| crystal | symmetry | method | remark | mean electron mass [m_e] |
|---|---|---|---|---|
| CaGa2O4 (monocalcium gallate) | P2_1/m | LMBJ | - | 0.47 |
| K4H4Te3S | P1 | rev-vdW-DF2 | - | 0.19 |
| CsAlC2S3O3 | P1 | mTASK | doubtful | 3.79 |
| NaAgF2 (sodium silver fluoride) | P2_1/m | optB86b-vdW | - | 0.59 |
| Be3Zn2O5 (beryllium zinc oxide) | R3m | r2SCAN | - | 0.57 |
| AgZnAsSe4 | I-4 | mTASK | doubtful | 0.52 |
| BaPbSe2 | R-3m | GLLB-SC | - | 0.28 |
| LiTaRuGe (lithium tantalum ruthenium germanide) | F-43m | WC | - | 0.38 |